DFT results

HfAgSi2 (P4/nmm, tetragonal) (fixed HfCuSi2 cell) was studied in r2SCAN, where its bulk modulus equals 192 GPa.

Within PBEsol, PbCdSe2 (P3m1, trigonal) is found to have a formation energy of -0.4 eV/atom.